Simulation summary

When AuFe$_2$F$_3$ in Fmm2 is calculated with r²SCAN+U, the formation energy is -1.48 eV atom⁻¹. When Lu$_2$C$_2$Te in C2/m is calculated with r2SCAN, the formation energy is -0.82 eV atom⁻¹. When InNaF$_4$ in P2$_1$/c is calculated with HSE06, the calculated bandgap energy is 6.70 eV. When GaVTiC in P-3m1 is calculated with r2SCAN, the formation energy is -0.71 eV atom⁻¹. When vacancy-ordered double perovskite PtCs$_2$Br$_6$ is calculated with HSE06, on r²SCAN+rVV10's cells, the rate of change of the HSE06 band gap with pressure is -151.2 meV per GPa. When Cs2GaTeI3 in Amm2 is calculated with r²SCAN+rVV10, the total magnetic moment per atom is 0.00 μB/atom. We ran r2SCAN on AuAc3O6 in P2/m and found that its formation energy is -2.87 eV atom⁻¹. When PtLiK in P6$_3$/mmc is calculated with HSE06, the calculated bandgap energy is 0.86 eV. When Mn5O2(BO3)2 in C2 is calculated with r²SCAN+U, the density ρ is 4.02 g/cm³ and the signed distance to the hull of all other phases (positive above) is 104 meV/atom. We ran r²SCAN+rVV10 on Rb5Sc3Mo2S10 in C2/m and found that its volume is 23.1 Å³/atom. When CdCu$_2$GeTe$_4$ in I-42m is calculated with r2SCAN, the volume is 28.6 Å³/atom. When RbSbSe$_2$ in P-1 is calculated with r²SCAN+rVV10, the calculated bandgap energy is 1.72 eV.